Simulation summary

amorphous SiO2 with 4.1×10¹⁴ F atoms/cm², etch step (*O)SiF3 + Cl(g) → *O• + SiClF3(g) (Cl• breaking the last Si-O back bond, from the Si side; once the site has reacted with 1 HF), four-coordinate silicon site, initial bond distances 1.56, 1.56 and 1.57 Å to fluorine and 1.60 Å to oxygen, 1.45 nm² cell
functional: transition-state theory on ωB97M-V//r²SCAN+rVV10
remark: r2SCAN+rVV10 missed its lab check on barriers; one patch of a glass that a learned potential made; one site of one small amorphous model; semilocal DFT tends to lower or remove radicals' barriers; the products lie above the transition state; the surface is metastable, as it has a lower form
log10 of the rate constant of crossing the barrier in s⁻¹ (from the adsorbed state, 25 °C): -10.1
log10 of the rate constant of crossing the barrier in s⁻¹ (from the adsorbed state, 250 °C): -0.7